Simulation summary

crystal, symmetry, method, result
RuBe4Ge, F-43m, MACE-MPA-0 (machine-learned potential), VRH shear modulus G 111.0 GPa; isotropic Young's modulus in the Voigt–Reuss–Hill (VRH) scheme 296.5 GPa; single-crystal elastic constant C11 470.3 GPa; single-crystal elastic constant C12 215.7 GPa; single-crystal elastic constant C44 101.3 GPa; Hill-averaged Poisson ratio 0.336
lanthanum gallium oxide, Imma, DFT-r2SCAN, VRH shear modulus G 65.16 GPa; isotropic Young's modulus in the Voigt–Reuss–Hill (VRH) scheme 175.1 GPa; Hill-averaged Poisson ratio 0.344; polycrystalline longitudinal elastic wave velocity vl 6.149 km/s; S-wave velocity of the polycrystalline material 3.002 km/s
NbMn2CoO6, P1, CHGNet 0.3.0 (machine-learned potential), VRH shear modulus G 30.60 GPa; isotropic Young's modulus in the Voigt–Reuss–Hill (VRH) scheme 83.50 GPa; Hill-averaged Poisson ratio 0.364; polycrystalline longitudinal elastic wave velocity vl 5.275 km/s; S-wave velocity of the polycrystalline material 2.438 km/s; θD from elastic constants 361.9 K
Pt3Y2Mg2, R-3m, PET-OMat-S (machine-learned potential), VRH shear modulus G 24.86 GPa; isotropic Young's modulus in the Voigt–Reuss–Hill (VRH) scheme 68.02 GPa; single-crystal elastic constant C11 129.7 GPa; single-crystal elastic constant C12 83.21 GPa; single-crystal elastic constant C13 56.88 GPa; single-crystal elastic constant C33 125.1 GPa
Al6Ga2Mn, P-62m, DFT-PBEsol, VRH shear modulus G 44.92 GPa; isotropic Young's modulus in the Voigt–Reuss–Hill (VRH) scheme 115.9 GPa; single-crystal elastic constant C11 181.9 GPa; single-crystal elastic constant C12 69.62 GPa; single-crystal elastic constant C13 51.54 GPa; single-crystal elastic constant C33 134.7 GPa
ordered In0.875Ga0.125As0.5P0.5, Pm, PET-OMat-S (machine-learned potential), VRH shear modulus G 29.22 GPa; isotropic Young's modulus in the Voigt–Reuss–Hill (VRH) scheme 74.18 GPa; Hill-averaged Poisson ratio 0.269; Vickers hardness (empirical model) 4.412 GPa; polycrystalline longitudinal elastic wave velocity vl 4.330 km/s; S-wave velocity of the polycrystalline material 2.433 km/s
PbBeNa2P2, P3m1, DFT-PBEsol, VRH shear modulus G 18.23 GPa; isotropic Young's modulus in the Voigt–Reuss–Hill (VRH) scheme 47.21 GPa; single-crystal elastic constant C11 111.0 GPa; single-crystal elastic constant C12 25.91 GPa; single-crystal elastic constant C13 12.41 GPa
BiCa4Se2Cl, I4/mmm, DFT-r2SCAN, VRH shear modulus G 27.99 GPa; isotropic Young's modulus in the Voigt–Reuss–Hill (VRH) scheme 68.70 GPa; single-crystal elastic constant C11 98.63 GPa; single-crystal elastic constant C12 16.20 GPa; single-crystal elastic constant C13 16.78 GPa